First-principles data

| Crystal | Symmetry | System | Functional | Elastic constant C44 [GPa] | ν_VRH | Longitudinal wave speed c_L in a polycrystal [km s⁻¹] |
|---|---|---|---|---|---|---|
| Mo-Ti compound MoTi | Pm-3m | in the NbTi lattice | GGA-PBEsol | 6.23 | 0.455 | 4.502 |